Simulation summary

* amorphous Si4O5N2, interstitial Ag, mean over sites: HSE (remark: this method failed its lab check in oxides; a learned potential made the glass; HSE06 spreads holes too much in silica) charge-state transition level (+/0) referenced to the VBM 3.49 eV, charge-state transition level (+/0) under the CBM 1.97 eV, charge-state transition level (0/−) referenced to the VBM 3.71 eV, charge-state transition level (0/−) under the CBM 1.74 eV, charge-state transition level (+/−) referenced to the VBM 3.60 eV, charge-state transition level (+/−) under the CBM 1.86 eV
* germanium-selenium-sulfur glass (8 at.% Ge, 9 at.% Se and 83 at.% S): r²SCAN+rVV10 (remark: a learned potential made the glass) phonon heat capacity Cv(100 K) in the harmonic approximation 0.335 J g⁻¹ K⁻¹, phonon heat capacity Cv(150 K) in the harmonic approximation 0.429 J g⁻¹ K⁻¹, phonon heat capacity Cv(200 K) in the harmonic approximation 0.491 J g⁻¹ K⁻¹, phonon heat capacity Cv(250 K) in the harmonic approximation 0.530 J g⁻¹ K⁻¹, phonon heat capacity Cv(300 K) in the harmonic approximation 0.556 J g⁻¹ K⁻¹, phonon heat capacity Cv(400 K) in the harmonic approximation 0.586 J g⁻¹ K⁻¹